First-principles data

- PdIn2 (I4/mcm): LDA (VWN) (remark: doubtful) density of states N(E) averaged over approximately EF ± 0.2 eV 0.374 states/eV per atom
- Cd2Pb2STe3 (No. 156): vdW-DF3-opt1 formation energy -0.3 eV/atom
- NiV (No. 221): LDA net spin moment 0.0 μB/atom
- BaInAs (No. 156), lattice fixed to that of BaInSb: HSE06 calculated smallest direct gap 1.052 eV
- Zr5Co (No. 123): PBEsol cell volume per atom 20 Å^3/atom
- CoAl7 (No. 10): PBEsol K0 103 GPa
- CaFe2O3 (No. 71): PBEsol net spin moment 1.3 μB/atom
- Ta3NbNi2 (No. 42): LDA cell volume per atom 15 Å^3/atom